DFT results

compound	space group	system	theory	remark	result	experiment
Ga$_{3}$AlPBi$_{2}$As	Pmm2, no. 25	-	DFT-PBEsol	-	Hill-averaged shear modulus G$_{H}$ 29.06 GPa; Young's modulus (Voigt–Reuss–Hill average) 74.21 GPa; max. Γ phonon freq. (computed cell) 373.1 cm^-1; energy relative to the composition-weighted average of Ga$_{3}$AlPAs$_{3}$ and Ga$_{3}$AlPBi$_{3}$ in their Pmm2 forms 53.14 meV atom⁻¹; Poisson's ratio (Voigt–Reuss–Hill average) 0.277; longitudinal wave velocity of the polycrystalline aggregate 3.953 km/s	-
Ga3AlAs2Sb2	P3m1	-3% biaxial strain in the (11-20) plane	PET-MAD-S 1.6 (machine-learned potential)	without LO-TO splitting	highest phonon wavenumber at q = 0 (without LO–TO splitting) 388 cm^-1	-
Rb2SiF2Cl4	C2/m	-	DFT-PBEsol	-	relative permittivity ε$_{r}$ (electronic contribution, averaged over directions) 2.470; zero-frequency electronic refractive index (directional average) 1.571	-
B3 MgTe	-	-	DFT (r2SCAN)	-	static k value 7.3	MgTe (β, wurtzite, P63mc): static permittivity = 6.1
SbSI	C2/m, no. 12	-	HSE06+D3(BJ)	without LO-TO splitting	highest phonon wavenumber at q = 0 (without LO–TO splitting) 330 cm^-1	-
B$_{4}$P$_{3}$Sb	P3m1, no. 156	+0.5% uniaxial strain along [1-100]	HSE12s	-	calculated energy band gap 0.47 eV	-
In$_{2}$GaGe$_{3}$	Pm, no. 6	-	DFT-PBEsol	-	volumetric mass density 6.903 g/cm³; ⟨d$_{NN}$⟩ 2.839 Å; average distance from Ga to its 13 nearest neighbors 3.154 Å; average distance from Ge to its 13 nearest neighbors 3.160 Å	-
Ga2SeTe2	Cc	-1% biaxial strain in the (010) plane	MACE-MPA-0 (machine-learned potential)	-	volume 30.6 Å³ per atom	-